* cubic PtAl₂ in Fm3̄m, fluorite structure, hydrostatically compressed to 4 GPa then sheared on (001) along [110], all other stresses relaxed, zero strain and stress at the pressurized state: DFT-r2SCAN (remark: past the first instability in r2SCAN) change in volume when sheared to 10.5% strain -0.2 %, change in volume when sheared to 14% strain -0.4 %, change in volume when sheared to 17.5% strain -0.7 %, change in volume when sheared to 21% strain -1.2 %, change in volume when sheared to 24.5% strain -1.7 %, change in volume when sheared to 28% strain -2.5 %
* amorphous Ga2O3, O atom (bonded to 3 Ga; 2.70 Å from the defect) at an O vacancy with one H 2.5 Å away (charge -1; as H on metal; the missing O was bonded to 3 Ga; the metals nearest to the vacant site are Ga at 1.1 Å, Ga at 1.6 Å, Ga at 2.5 Å, Ga at 3.1 Å and Ga at 3.4 Å): DFT-r2SCAN (remark: not checked against measurements; a learned potential made the glass; metals trap two of the electrons; without the cell's charged background, about 0.2 eV higher per unit of positive charge; with the core hole its sign may differ) initial-state O 1s core-level binding energy shift relative to the O average in the defect-free film 0.16 eV, initial-state oxygen 1s core-electron binding energy minus that of the same atom without the defect 0.04 eV
* tetragonal P4mm PbZr₀.₅Ti₀.₅O₃(001) slab between two Ir-terminated IrAl(001) contacts held at the same potential, 17 cation planes thick, ending in PbO, ordered alloy, CsCl-type IrAl strained to fit the film, abrupt single-domain model, planes counted from the interface that the polarization points away from: r2SCAN+rVV10 (remark: not checked against measurements; the electrode is strained by up to 5.7%) cation–anion polar displacement along the film normal in cation plane 7 0.49 Å, cation–anion polar displacement along the film normal in cation plane 8 0.37 Å, cation–anion polar displacement along the film normal in cation plane 9 0.49 Å, cation–anion polar displacement along the film normal in cation plane 10 0.37 Å, cation–anion polar displacement along the film normal in cation plane 11 0.49 Å, cation–anion polar displacement along the film normal in cation plane 12 0.36 Å
* amorphous InGaZnO4 (cooled at 270 K/ps), Zn atom (bonded to 4 O; to 3 O without the defect; 3.04 Å from the defect) at an O vacancy with one H 3.0 Å away (charge -1; as H on metal; the missing O was bonded to 1 In, 1 Ga and 1 Zn; the metals nearest to the vacant site are Zn at 1.6 Å, In at 2.0 Å, Ga at 2.5 Å, Zn at 3.1 Å and Zn at 3.5 Å): DFT-r2SCAN (remark: not checked against measurements; a learned potential made the glass; it may ionize in a larger cell; metals trap two of the electrons, and in HSE06 such forms are almost never as stable as charge +1; includes a lasting rearrangement of the glass; without the cell's charged background, about 0.2 eV higher per unit of positive charge; with the core hole its sign may differ) initial-state Zn 1s core-level binding energy shift relative to the Zn average in the defect-free film -0.40 eV, initial-state zinc 1s core-electron binding energy minus that of the same atom without the defect -0.56 eV
* wurtzite AlN, Cd at the Al position, charge 0, spin 1/2, about C3v symmetry, nucleus: N with 4 Al at 1.91 to 1.92 Å, 5.22 Å from the atom with the most spin: DFT-HSE06 principal component of A(¹⁴N) with the smallest absolute value 1.59 MHz, nitrogen-14 hyperfine interaction tensor eigenvalue with the middle absolute value 1.59 MHz, largest-magnitude principal value of the ¹⁴N hyperfine tensor 3.72 MHz, core polarisation term of the ¹⁴N isotropic HFCC -0.64 MHz
* bare Au(111), ordered monolayer of the phosphonic acid C7H9O3P (R-PO(OH)2 → RPO3H* + ½ H2, R = benzyl), 3.43 molecules per nm², 1 per cell: r2SCAN+rVV10 on rev-vdW-DF2 geometries (remark: not checked against measurements; without the herringbone reconstruction) average reaction energy per adsorbate (uncoated surface and gas as reference, negative = favourable) -1.00 eV, work function of the bare surface 5.26 eV
* rutile SnO2 in P42/mnm, Cr on Sn's site, neutral, 2 unpaired electrons, 1e20 defects/cm³, averaged over directions: r2SCAN + T-matrix and Boltzmann transport (remark: this method missed its lab check; leaves out scattering by the defect's spin or reorientation) kL (T = 300 K, boundary scattering length 20 nm) 10.6 W/mK, kL (T = 300 K, boundary scattering length 100 nm) 19.7 W/mK, kL (T = 300 K, boundary scattering length 1000 nm) 30.9 W/mK
* second intermediate formed when the Si–N bond of the silicon nitride cluster model Si(OH)₃–NHSi(NH₂)₃ is cleaved by acid hydrolysis with H₃O⁺ in water, 3 further explicit waters, etchant at 1 mol/L, associative path; at this point: adduct: ωB97M-V/SMD//B3LYP-D4 Si–N(leaving group) Wiberg bond index 0.35, IAO charge on the central Si atom 1.86 e, leaving-nitrogen IAO charge -0.96 e
* gaseous SiF4(py), name: tetrafluoro(pyridine)silicon: G0W0@ωB97X-D3(BJ)//ωB97X-D3(BJ) binding energy of occupied level 7, counted from the highest, with levels of like energy grouped 15.0 eV, binding energy of occupied level 8, counted from the highest, with levels of like energy grouped 15.1 eV, binding energy of occupied level 9, counted from the highest, with levels of like energy grouped 15.6 eV, binding energy of occupied level 10, counted from the highest, with levels of like energy grouped 15.7 eV, binding energy of occupied level 11, counted from the highest, with levels of like energy grouped 15.8 eV, binding energy of occupied level 12, counted from the highest, with levels of like energy grouped 16.2 eV
* amorphous InGaZnO_x (In/Ga/Zn molar ratio 3/2/1), In atom (bonded to 5 O; to 6 O without the defect; 3.81 Å from the defect) at interstitial H (charge -1; as a hydroxyl; nearest metals Ga at 2.3 Å, Zn at 2.6 Å, In at 2.7 Å, Ga at 2.7 Å and Ga at 3.0 Å): LAK on r2SCAN geometries (remark: such values missed their lab check, which had only other elements; a learned potential made the glass; it may ionize in a larger cell; metals trap two of the electrons, and in HSE06 such forms are almost never as stable as charge +1) ¹¹⁵In NMR quadrupolar coupling parameter C_Q 130 MHz
* an adlayer of CN on Ir(100), 1.19 nm² cell: RPBE//rev-vdW-DF2 adlayer energy of formation normalized per adsorbate, 10.1 adsorbates per nm², reference gases CH₄, NH₃ and H₂ 3.08 eV, adlayer energy of formation normalized per adsorbate, 11.8 adsorbates per nm², reference gases CH₄, NH₃ and H₂ 3.40 eV, adlayer energy of formation normalized per adsorbate, 13.4 adsorbates per nm², reference gases CH₄, NH₃ and H₂ 3.62 eV
* c-Si, S–N complex (S_Si–N_Si), charge 0, spin 1/2, about C3v symmetry, nucleus: Si with 4 Si at 2.35 to 2.41 Å, 5.92 Å from the atom with the most spin, mean of 6 alike: DFT-HSE06 (remark: the cell is far too small for this state; sensitive to the k-mesh) N↑ − N↓ in the atom's Voronoi cell 0.007 electrons, s-projected spin magnetization within the atom's PAW sphere 0.001 electrons, l = 1 component of the spin population in the atom's PAW sphere 0.001 electrons
* interstitial O near the interface of amorphous HfO2 on amorphous Al2O3, 4.4 Å into the amorphous HfO2 from interface 2, bonded to 1 Hf + 2 O at charge +2, bonded to 3 Hf at charge -2: DFT-HSE06 (remark: one site in one model) net magnetic moment (spin only) in charge state -1 1 μ_B, shortest bond length of the O atom, to Hf, charge state -1 2.261 Å, q_IAO(O), charge state -1 -0.55 e, largest Hirshfeld atomic magnetic moment, on O, in charge state -1 0.67 μ_B
* reaction MoCl₅* + Si* → MoCl₄* + SiCl* on Mo(321) precovered with 5.4 Si per nm², simulation cell of 1.11 nm² in the surface plane: rev-vdW-DF2 (remark: this method missed its lab check on clean surfaces' barriers; the clean surface was searched harder than the layer; the clean surface's value is doubtful; the top lies below the separated reactants or products) difference in gas-referenced transition-state energy between the covered and clean surfaces (covered − clean) 1.72 eV
* gaseous ZrCpBr2, name: dibromo(cyclopentadienyl)zirconium: CCSD(T)//ωB97X-D3(BJ) (remark: not checked against measurements; a ground state's spin is unsure) adiabatic electron affinity 1.09 eV, first VDE of the corresponding monoanion 1.26 eV
* clean (1̄11) face of HfO₂ in the monoclinic phase, Zr atom (bonded to 4 N, and to 2 O of the surface) of intact adsorbed Zr(NMe2)4, adsorbed at a surface density of 0.76 × 10¹⁴ per cm²: r2SCAN+rVV10 shortest Zr–N bond length 2.06 Å, largest bonded Zr–N distance 2.31 Å, minimum Zr–O bond distance to the substrate 2.18 Å, distance from Zr to the farthest surface O atom bonded to it 2.42 Å, perpendicular height above the outermost heavy atom of the adsorbate-free substrate 1.7 Å
* anatase TiO₂, N–N complex (N_O–N_O), charge +2, Ci but nearly C2h symmetry, atom: one of the defect's two N, with 1 N and 3 Ti as neighbours: DFT-r2SCAN on-site force constant along the stiffest axis (all other atoms fixed) 63.7 eV/Å², on-site force constant along the intermediate principal axis (all other atoms fixed) 22.1 eV/Å², self-force constant along the softest principal axis with the rest of the lattice frozen 4.59 eV/Å²
* shorted metal-ferroelectric-metal structure of Pca2_1 Hf₀.₅Zr₀.₅O₂(001) with Ta-terminated TaN(111) as top and bottom electrodes, 8 cation planes thick, ordered alloy, rock-salt TaN strained to fit the film, abrupt single-domain model, polarization counted from cubic fluorite, with 1 O removed for each outermost cation at its top interface, polarized away from the top interface: RPBE on r2SCAN+rVV10 geometries (remark: the same calculation in HSE06 missed its lab check) EC − EF at the interface that the polarisation points away from 1.34 eV, Φn (P pointing toward the interface) 1.67 eV, depth of the valence-band maximum below the electrode Fermi level (P away from the interface) 2.82 eV, depth of the valence-band maximum below the electrode Fermi level (P toward the interface) 2.50 eV
* α-GaN, vacancy–Be complex (Vac_Ga–Be_Ga), M_tot = 2 μ_B at q = -2, M_tot = 1 μ_B at q = -3: HSE06 + one-dimensional multiphonon theory (remark: the pair isn't bound at some charges; from an extrapolated curve; such values missed their lab check badly, and real capture can be far faster) σn(T = 300 K) for direct multiphonon capture of an electron at a defect of charge -2 9.1e-21 cm², σn(T = 150 K) for direct multiphonon capture of an electron at a defect of charge -2 8.9e-22 cm², σn(T = 450 K) for direct multiphonon capture of an electron at a defect of charge -2 3e-20 cm², electron capture coefficient Cn at room temperature by direct multiphonon capture, initial charge state -2 2.4e-13 cm³/s, local Arrhenius activation energy of the electron-capture cross-section σn at about 300 K, trap charge -2 before capture 0.08 eV
* Ca adatom on free-standing 1L 1H-WSe₂ with a V_W + 3V_Se defect complex of adjacent sites, cut from the upper face, landing site for approach from below: r2SCAN+rVV10 Bader effective charge of Ca, positive for electron loss 1.46 e, Hirshfeld-partitioned spin magnetization on Ca 0.00 μ_B, net magnetic moment (spin) 0.0 μ_B, shortest Ca–Se interatomic distance 2.79 Å, shortest Ca–W interatomic distance 3.11 Å
* amorphous In-Zn oxide (In:Zn = 2:1), O atom (bonded to 4 In; 3.12 Å from the defect) at an O vacancy (charge 0; the missing O was bonded to 3 In and 1 Zn; nearest metals In at 1.2 Å, In at 2.2 Å, In at 2.4 Å, Zn at 2.6 Å and In at 3.6 Å): DFT-r2SCAN (remark: such values missed their lab check; a learned potential made the glass; it may ionize in a larger cell) ¹⁷O quadrupole coupling constant (C_Q) 2.65 MHz, η (EFG) 0.49
* aqueous Al-O scission with H₃PO₄ as the etching species (AlF₂(H₂O)-OAl(OH)₂(H₂O) cluster for Al₂O₃), pathway with the entering group first bound to the metal, at 1 M etchant with 3 more explicit waters: r2SCAN-D4/SMD//B3LYP-D4 (remark: this method missed its lab check; includes the metal's uptake of water; the metal may hold too few waters; forms with a further bridge, which can be much lower, were left out) G_rel of the reactant complex (RC) at 25 °C, with the infinitely separated reactants set to zero -59.5 kJ mol⁻¹, G_rel of the 1st TS (forming Al–O bond, 25 °C, zero at separated reactants) -28.7 kJ mol⁻¹, Gibbs free energy change from the separated reactants to the bond-intact intermediate bearing a new non-water ligand on the metal center at 25 °C -67.0 kJ mol⁻¹, Gibbs free energy change ΔG on going from the separated reactants to the second TS (Al–O scission) at 25 °C -28.6 kJ mol⁻¹, free energy of the product complex with respect to the isolated reactants at 25 °C -62.6 kJ mol⁻¹
* antiferrodistortive SrTiO₃, Nb–Mg complex (Nb_Ti–Mg_Ti), charge -1, atom: Nb with 6 O at 1.90 to 2.01 Å, part of the defect: r2SCAN ΔSCF (remark: such values missed their lab check, which had only other elements) Nb 3d binding energy minus that of niobium substituting for titanium in charge state +1 -0.08 eV, initial-state term of ΔEB(Nb 3d) (reference: Nb on the Ti site, defect charge +1) -0.13 eV, Nb 3d XPS shift due to final-state effects (referenced to niobium substituting for titanium in the +1 charge state) 0.05 eV
* a-HfO₂/a-In₂O₃ stack, O vacancy with added NH (charge +5; spin moment 1 μB; 1.3 Å into the amorphous In2O3 from the interface; nearest its centre are O at 0.9 Å, H at 1.4 Å and N at 1.4 Å) in a stack: PBEsol on HSE06 geometries (remark: atoms' shifts narrowly missed their lab check; one small model of the interface; includes a wider rearrangement of the stack; atoms move off their sites; the passivant doesn't stay bonded at the defect) initial-state In 3d BE shift due to the defect for the atom with the lower of 2 distinct values 3.6 Å from its center 0.41 eV, defect-induced In 3d core-level binding energy shift (initial-state approximation, single atom at 3.6 Å from the defect centre, higher-valued of 2 groups there) 0.73 eV, initial-state O 1s binding energy shift due to the defect, for a single atom 3.8 Å from the defect centre 0.16 eV, initial-state O 1s binding energy shift due to the defect, for a single atom 3.9 Å from the defect centre 0.05 eV, initial-state O 1s binding energy shift due to the defect, for a single atom 4.2 Å from the defect centre 1.14 eV
* a-InZnO (In:Zn = 5:1), O atom (bonded to 4 In at 2.19 to 2.25 Å), quenched sample no. 7, free of defects: HSE06 on r2SCAN geometries (remark: such values missed their lab check; a learned potential made the glass) ¹⁷O quadrupole coupling constant (C_Q) 1.82 MHz
* reaction Co(acac)2(g) + 6 O2(g) → Co(s) + 6 CO2(g) + 4 CO(g) + 7 H2(g), acac: acetylacetonate: ωB97M(2) with measured sublimation enthalpies (remark: the same calculation in ωB97M-V missed its lab check) enthalpy of reaction at 298 K -20.57 eV
* amorphous Al2O3 on amorphous SiO2, O vacancy (charge +2; 0.5 Å into the amorphous Al2O3 from the interface; nearest its centre are O at 1.6 Å, Al at 1.8 Å and O at 2.1 Å) in a stack: PBEsol on HSE06 geometries (remark: atoms' shifts narrowly missed their lab check; one small model of the interface; includes a wider rearrangement of the stack) initial-state O 1s BE shift due to the defect for the atom with the lower of 2 distinct values 3.5 Å from its center 0.63 eV, defect-induced O 1s core-level binding energy shift (initial-state approximation, single atom at 3.5 Å from the defect centre, higher-valued of 2 groups there) 0.96 eV, initial-state Al 2p BE shift due to the defect for the atom with the lower of 2 distinct values 3.7 Å from its center 0.02 eV, defect-induced Al 2p core-level binding energy shift (initial-state approximation, single atom at 3.7 Å from the defect centre, higher-valued of 2 groups there) 1.16 eV, initial-state O 1s binding energy shift due to the defect, for a single atom 3.7 Å from the defect centre -0.19 eV
* the aqueous oxidation of the Si-H bond of SiH2(CH3)-H (a cluster model of hydrogen-rich SiC or SiCO) by HO2⁻, 3 further explicit waters, etchant at 1 mol/L, multistep oxidation: ωB97M-V/SMD//B3LYP-D4 (remark: this method missed its lab check) ΔG‡ component at 25 °C from the electronic energy in vacuum -14.6 kJ mol⁻¹, continuum solvation component of the Gibbs free energy barrier at 25 °C 54.6 kJ mol⁻¹, ZPE contribution to ΔG‡ at 25 °C 2.6 kJ mol⁻¹, thermal enthalpy contribution to ΔG‡ at 25 °C 0.5 kJ mol⁻¹, activation entropy term −TΔS‡ at 25 °C 44.5 kJ mol⁻¹
* a shorted capacitor of polar (Pca21) ZrO2 (001) between Ti-ended TiN(111) electrodes, 8 cation planes thick, rock-salt TiN strained to fit the film, abrupt single-domain model, polarization counted from cubic fluorite, with 1 O removed for each outermost cation at its top interface, polarized away from the top interface: TASK on r2SCAN+rVV10 geometries (remark: the same calculation in HSE06 missed its lab check; a band edge is near the Fermi level in r2SCAN+rVV10, so carriers may spill into the film; electrons in the film probably pin an interface's barrier) EC − EF at the interface that the polarisation points away from 1.37 eV, Φn (P pointing toward the interface) 0.27 eV, depth of the valence-band maximum below the electrode Fermi level (P away from the interface) 3.78 eV, depth of the valence-band maximum below the electrode Fermi level (P toward the interface) 4.88 eV
* cubic diamond (C), Re substitutional, M_tot = 1 μ_B at q = 0, M_tot = 0 μ_B at q = -1: DFT-r2SCAN (remark: such values missed their lab check) luminescence band width at 0 K for capture of an electron by the defect with charge 0 0.13 eV, 0 K emission peak width (FWHM) for capture of a VBM hole by the -1 charge state 0.12 eV
* the reaction W(C2H5)Cl4* + H* → WCl4* + C2H6* on W(110): rev-vdW-DF2 (remark: this method puts whole depositions too far uphill) ΔE_rxn (species adsorbed separately) 0.16 eV
* amorphous Ga-Zn oxide (Ga:Zn = 1:2), Zn atom (bonded to 4 O; 2.41 Å from the defect) at an O vacancy holding one H (charge +1; as H on metal; the missing O was bonded to 1 Ga and 3 Zn; nearest metals Zn at 1.8 Å, Zn at 1.9 Å, Zn at 2.8 Å, Ga at 3.0 Å and Zn at 3.2 Å): HSE06 on r2SCAN geometries (remark: such values missed their lab check; a learned potential made the glass; includes a lasting rearrangement of the glass) QCC C_Q for Zn-67 43.7 MHz